DFT (r2SCAN) predicts that ordered CaHf₀.₅Zr₀.₅Sb₀.₅P₁.₅ (Pm, monoclinic) (-0.5% biaxial strain in the (001) plane) has a longest distance from Hf to its first shell of neighbours of 2.879 Å and a strain normal to the (001) plane of 0.393 %.